Crystal, Symmetry, Case, Functional, "EPC constant λ (r2SCAN, SOC-corrected where applicable)"
Nb2CS MAX phase, P63/mmc, -, linear response in r²SCAN, 0.93
TiAlGe, Cmcm, -, linear response in r²SCAN, 0.31
SrPd, Cmcm, -, linear response in r²SCAN, 0.11
CaAg2Ge2, I4/mmm, -, linear response in r²SCAN, 0.30
Zr2ZnIn3, Cmmm, -, linear response in r²SCAN, 0.28
Sr2Ni3, Cmce, -, linear response in r²SCAN, 0.14
Li8Ag, I4/mmm, spin-orbit: if heavy, linear response in r²SCAN, 0.44
Ru5CuAl6, P-3m1, spin-orbit: if heavy, linear response in r²SCAN, 0.20